[r²SCAN] HoCuSnCl6 (P3): εs = 9.7
[r²SCAN+rVV10] HgCdS2 (R-3m): εs = 9.7
[r²SCAN+rVV10] AgAlI4 (I4_1/a): εs = 5.8
[r²SCAN] Ba2ZrTiO6 (P4mm): εs = 52.7
[r²SCAN] zinc cyanide (P-43m): εs = 3.0
[HSE06] SrHgO2 (P63/mmc): εs = 6.8
[r²SCAN] PaReO6 (R-3): εs = 203.3
[r²SCAN] KAlSi2O6 (P2_1): εs = 5.4 [experiment: KAlSi2O6 (leucite, I41/a): static permittivity 7.13 (above 1 MHz)]
[r²SCAN+rVV10] CsSi4(SeH)3Se7 (R3): εs = 6.6
[r²SCAN+rVV10] KTiIO6 (P312): εs = 9.7
[r²SCAN] KHfF5 (Cmcm): εs = 5.8
[r²SCAN] Na5LiO2Se (P4/mmm): εs = 6.2